Computed values

KGeO6I (space group P312, #149), (11-20) facet, film thickness 5.0 Å by PBEsol -> computed energy band gap 1.14 eV
Pt5S4 (space group P21/c) by HSE06 -> computed energy band gap 0.00 eV
Zr2TiSn2Se10 (space group C2/m, #12), 2D sheet, 1-layer slab by rVV10 -> computed energy band gap 0.23 eV
BaAs2P (space group C2/m, #12) by HSE06 -> computed energy band gap 0.99 eV
Sb5Se5S2 (space group C2/m), (100) surface, 19.7 Å film by r²SCAN -> computed energy band gap 0.00 eV
La3Ga2Ge4, thin film exposing the (001) face, approximately 8 Å thick, indexed in the ordered unit cell, with In on the outermost Ga sites by PBEsol -> computed energy band gap 0.00 eV
ordered Zr0.5Ti0.5GeO4 (space group Cmm2, #35), (100) facet, film thickness 9.6 Å by HISS -> computed energy band gap 3.56 eV
AgAuSb2Te2 (space group Cm) by HSEsol+SOC -> computed energy band gap 0.00 eV
ordered AlP0.5As0.25Sb0.25 (space group P3m1, #156), (11-20) facet, film thickness 10.0 Å by HSE06 -> computed energy band gap 1.66 eV
Ti2VMo2, thin film exposing the (0001) face, approximately 14 Å thick, indexed in the ordered unit cell, with Nb on the outermost Ti sites by r²SCAN -> computed energy band gap 0.00 eV
InGaPSb (space group Pmm2), (100) surface, 6.3 Å film by sX-LDA (remark: doubtful: the gap is so narrow that the bands may be crossed or inverted) -> computed energy band gap 0.07 eV
Ta2Te3 (space group P21/m, #11), 2D sheet, 2-layer by rVV10 -> computed energy band gap 0.00 eV
MgHf2Ir3 (space group P4/mmm, #123) by mBEEF -> computed energy band gap 0.00 eV
Sr2RuCuO6 (space group I4/m, #87), (100) facet, film thickness 7.9 Å by HSE06 (remark: doubtful) -> computed energy band gap 0.20 eV
Ti2IrGe2 (space group C2/m, #12), (100) facet, film thickness 8.7 Å by HISS -> computed energy band gap 0.00 eV
CoPtAl2 (space group P21, #4) by LDA -> computed energy band gap 0.00 eV